DFT results

| crystal | space group | case | functional | remark | calculated bandgap energy [eV] |
|---|---|---|---|---|---|
| SnGe$_2$Te$_3$ | #156 | - | HSE06 | - | 0.61 |
| monoclinic MoZrTi2SeS7 | Cm | - | HSE06 | - | 0.00 |
| MoAl$_4$ | #8 | - | r2SCAN | - | 0.00 |
| Cs2PbCl2Br2 | I4/mmm | - | LAK | - | 3.25 |
| HgGeSe (100) surface | #11 | t$_{film}$ = 7.9 Å | SCAN+rVV10 | - | 0.69 |
| K$_2$Pt | #225 | - | HSE06 | - | 2.17 |
| CuAg$_3$Nb$_4$O$_{12}$ | #1 | - | r²SCANh | - | 1.54 |
| Mg$_2$LaSnGe (100) surface | #107 | t$_{film}$ = 11.0 Å | HSE06 | - | 0.00 |
| Y$_2$ScRh$_3$ (110) surface | #123 | t$_{film}$ = 9.3 Å | r2SCAN | - | 0.00 |
| AuNiBi$_2$ (10$\bar{1}$0) surface | #164 | t$_{film}$ = 11.3 Å | PBEsol | - | 0.00 |
| YbMgSn (10$\bar{1}$0) surface | #189 | t$_{film}$ = 19.5 Å | HSE06 | - | 0.00 |
| HfIn2 | - | (010) film, about 14 Å thick | HSE06 | - | 0.00 |
| Zn6Se5Te | P31m | (10-10) surface, 18.1 Å film | HSE06 | - | 2.58 |
| TlLaInCuCl$_6$ | #146 | - | DD-RSH-CAM | - | 3.80 |
| Ca$_2$Sc$_3$Se$_6$ | #12 | - | HSE06 | - | 0.00 |
| BiSb$_3$Te$_6$ | - | film, in (010) orientation,, thickness ≈ 8 Å, indices referred to the ordered cell, S substituted for the outermost Te | HISS | - | 1.11 |
| Hg$_3$S$_2$Se | #156 | - | r²SCAN+D4 | - | 0.00 |
| Zr$_2$Se (11$\bar{2}$0) surface | #194 | t$_{film}$ = 6.9 Å | HSE06 | - | 0.00 |
| La4RhAg3 | Pmm2 | - | PBEsol | - | 0.00 |
| HfTaAu (100) surface | #129 | t$_{film}$ = 6.9 Å | HSE06 | - | 0.00 |
| SrAgVTe$_3$ (010) surface | #11 | t$_{film}$ = 8.4 Å | optPBE-vdW | doubtful: the gap is so narrow that the bands may be crossed or inverted | 0.07 |
| MnCo$_4$Ga$_5$ (110) surface | #123 | t$_{film}$ = 4.0 Å | PBEsol+DMFT | - | 0.00 |
| ScPd$_2$In$_2$ | #164 | - | HSE06 | - | 0.00 |
| YGaAl$_2$ | #123 | - | HSEsol | - | 0.00 |